DFT-r2SCAN run on ScAgAl [P63/mmc] finished: bulk resistivity times mean free path along the axis where the product is largest = 15.4 ×10⁻¹⁶ Ω m²